At the r²SCAN+rVV10 level, a neutral iron vacancy in CaLaFe2O6 (#155) (40-atom host supercell) shows a total spin moment ms of the cell of 27.66 μ_B and a largest atomic spin magnetic moment of 3.637 μ_B.

At the r²SCAN+rVV10 level, gallium incorporated on the nickel sublattice in La2NiPtO6 (#12) (1 of 4 replaced) (remark: not the ground state; doubtful: the moment doesn't fit the electron count, so bands are partly filled on this k-mesh) shows a total spin moment ms of the cell of 5.149 μ_B and a largest atomic spin magnetic moment of 1.545 μ_B.

According to r²SCAN+D4, a neutral antimony antisite on the aluminum site in InAlAsSb (#115) (32-atom host supercell) (remark: doubtful) has a total spin moment ms of the cell of 0.222 μ_B and a largest atomic spin magnetic moment of 0.038 μ_B.

According to r²SCAN, a neutral Li vacancy (next to 3 Sb) in Li6AsSb (P-6m2) (24-atom cell) (remark: doubtful) has a total spin moment ms of the cell of 0.110 μ_B and a largest atomic spin magnetic moment of 0.014 μ_B.

According to r²SCAN+D3(BJ), tantalum incorporated on the magnesium sublattice in wurtzite-stannite MgCu2SiS4 (1 of 4 replaced) has a total spin moment ms of the cell of 1 μ_B and a largest atomic spin magnetic moment of 0.539 μ_B.

According to AM05, gallium incorporated on the zinc sublattice in Rb2ZnAsH (#11) (1 of 6 replaced) has a total spin moment ms of the cell of 0.999 μ_B and a largest atomic spin magnetic moment of 0.175 μ_B.

According to r²SCAN+rVV10, nickel incorporated on the silicon sublattice in Si2CN4 (#41) (25% Ni substitution) has a total spin moment ms of the cell of 4 μ_B and a largest atomic spin magnetic moment of 1.847 μ_B.

According to HSE, neutral interstitial hydrogen in SrAcFeO4 (#107) (35-atom host supercell) has a total spin moment ms of the cell of 24 μ_B and a largest atomic spin magnetic moment of 4.042 μ_B.

At the GGA-PBEsol level, germanium incorporated on the phosphorus sublattice in lacroixite (NaAlPO4F) (1 of 4 replaced) shows a total spin moment ms of the cell of 0.997 μ_B and a largest atomic spin magnetic moment of 0.218 μ_B.

At the r²SCAN level, a neutral rubidium vacancy (site 2 of 2) in RbMgCl3 (#194) (40-atom host supercell) (remark: doubtful: the moment doesn't fit the electron count, so bands are partly filled on this k-mesh) shows a total spin moment ms of the cell of 0.865 μ_B and a largest atomic spin magnetic moment of 0.171 μ_B.

At the r²SCAN0 level, germanium incorporated on the nitrogen sublattice (site 3 of 4) in In3N2P (#1) (1 of 8 replaced) (remark: doubtful) shows a total spin moment ms of the cell of 0.500 μ_B and a largest atomic spin magnetic moment of 0.279 μ_B.

At the vdW-DF-C09 level, nitrogen incorporated on the oxygen sublattice (site 2 of 2) in LaSi2TaO8 (#82) (1 of 32 replaced) shows a total spin moment ms of the cell of 1 μ_B and a largest atomic spin magnetic moment of 0.605 μ_B.

At the r²SCAN level, arsenic incorporated on the selenium sublattice (next to 1 Mn and 2 Pt) in a sheet of MnPt2Se6 (1 of 18 replaced) (remark: doubtful: the moment doesn't fit the electron count, so bands are partly filled on this k-mesh) shows a total spin moment ms of the cell of 8.5 μ_B and a largest atomic spin magnetic moment of 3.434 μ_B.

At the vdW-DF-C09 level, tin incorporated on the bismuth sublattice in BiInMn2O6 (#146) (1 of 4 replaced) shows a total spin moment ms of the cell of 33 μ_B and a largest atomic spin magnetic moment of 4.104 μ_B.

According to GGA-PBEsol, tungsten incorporated on the silicon sublattice in 3C-SiC (1 of 27 replaced) (remark: doubtful: the moment doesn't fit the electron count, so bands are partly filled on this k-mesh) has a total spin moment ms of the cell of 1.555 μ_B and a largest atomic spin magnetic moment of 0.536 μ_B.

According to revTPSS, neutral interstitial lithium in ZrSnPt2S8 (#156) (36-atom host supercell) (remark: doubtful) has a total spin moment ms of the cell of 0.250 μ_B and a largest atomic spin magnetic moment of 0.039 μ_B.

According to LDA, nickel incorporated on the aluminum sublattice in rhombohedral LaAlO3 (7.14% Ni substitution) has a total spin moment ms of the cell of 1 μ_B and a largest atomic spin magnetic moment of 0.719 μ_B.

According to r²SCAN, a neutral H interstitial in Li2PtF6 (P42/mnm) (36-atom cell) has a total spin moment ms of the cell of 1 μ_B and a largest atomic spin magnetic moment of 0.311 μ_B.

According to r²SCAN, neutral interstitial fluorine in FrIBrCl (#160) (32-atom host supercell) has a total spin moment ms of the cell of 1 μ_B and a largest atomic spin magnetic moment of 0.309 μ_B.

At the r²SCAN level, a neutral magnesium vacancy in MgCu2O4 (#141) (28-atom host supercell) shows a total spin moment ms of the cell of 2 μ_B and a largest atomic spin magnetic moment of 0.327 μ_B.

According to r²SCAN, mercury incorporated on the aluminum sublattice in CoAl2S4 (#141) (1 of 8 replaced) (remark: not the ground state; doubtful: the moment doesn't fit the electron count, so bands are partly filled on this k-mesh) has a total spin moment ms of the cell of 11.34 μ_B and a largest atomic spin magnetic moment of 2.402 μ_B.

At the r²SCAN level, antimony incorporated on the molybdenum sublattice in La2MoO5 (#87) (1 of 4 replaced) (remark: doubtful) shows a total spin moment ms of the cell of 1 μ_B.

According to LDA, a neutral Pb vacancy in Pb2HgS2I2 (C2/m) (35-atom cell) (remark: doubtful) has a total spin moment ms of the cell of 0.253 μ_B and a largest atomic spin magnetic moment of 0.096 μ_B.

At the rVV10 level, fluorine incorporated on the oxygen sublattice in BaP2O4H4 (#68) (1 of 16 replaced) shows a total spin moment ms of the cell of 1 μ_B and a largest atomic spin magnetic moment of 0.151 μ_B.

At the AM05 level, chlorine incorporated on the oxygen sublattice in Sr4IrO6 (#167) (8.33% Cl substitution) shows a total spin moment ms of the cell of 0.999 μ_B and a largest atomic spin magnetic moment of 0.505 μ_B.

According to BEEF-vdW, Pt substituting for Co in Co2FeAl (Fm-3m) (1 in 16) has a total spin moment ms of the cell of 40.65 μ_B and a largest atomic spin magnetic moment of 2.797 μ_B.

According to GGA-PBEsol, cobalt incorporated on the titanium sublattice in half-Heusler TiPtGe (#216) (1 of 8 replaced) (remark: doubtful: the moment doesn't fit the electron count, so bands are partly filled on this k-mesh) has a total spin moment ms of the cell of 3.864 μ_B and a largest atomic spin magnetic moment of 2.136 μ_B.

At the LDA level, rhenium incorporated on the magnesium sublattice in chalcopyrite MgSiP2 (#122) (25% Re substitution) (remark: doubtful) shows a total spin moment ms of the cell of 0.001 μ_B and a largest atomic spin magnetic moment of 0.000 μ_B.

At the HSE level, tungsten incorporated on the cadmium sublattice in wurtzite CdSe (1 of 18 replaced) (remark: doubtful) shows a total spin moment ms of the cell of 2 μ_B and a largest atomic spin magnetic moment of 1.530 μ_B.

At the r²SCAN+rVV10 level, a neutral chlorine vacancy in CuIn2Se3Cl (#1) (35-atom host supercell) shows a total spin moment ms of the cell of 0.945 μ_B and a largest atomic spin magnetic moment of 0.178 μ_B.

At the mTASK level, neutral interstitial copper in La2BiFeO6 (#146) (30-atom host supercell) shows a total spin moment ms of the cell of 14 μ_B and a largest atomic spin magnetic moment of 4.265 μ_B.

At the HSE level, aluminum incorporated on the vanadium sublattice (site 1 of 2) in TaWV2S8 (#25) (1 of 4 replaced) (remark: doubtful: a missing or small moment may come from starting with too little spin, or none) shows a total spin moment ms of the cell of 0.001 μ_B and a largest atomic spin magnetic moment of 0.004 μ_B.